At the r2SCAN level, RbLuMgF6 (F-43m, #216) shows an ion-clamped dielectric constant (r²SCAN) of 2.04.
According to r2SCAN, Cu2MgS2 (P-3m1, #164) has an ion-clamped dielectric constant (r²SCAN) of 7.48.